Computed values

Q: What does r²SCAN give for the (110) surface plane of La5Ru3Ga2 [I213, cubic]?
A: The WF is 2.57 eV.